Calculated properties

GFN1-xTB (tight binding) run on Al₄AsNP₂ [R3m, no. 160] finished: atomic volume = 19 Å^3/atom